Simulation summary

Task: estimate the ωB97X-D3(BJ) result for the reactant complex of the gas-phase ligand exchange Al(C2H5)(CH3)2 + Zn(C2H5)2 → Al(C2H5)2(CH3) + Zn(C2H5)(CH3) (singlet).
Answer: Zn-C distance (bond that the reaction forms) 2.70 Å and Zn-C Mayer bond order (bond that the reaction forms) 0.11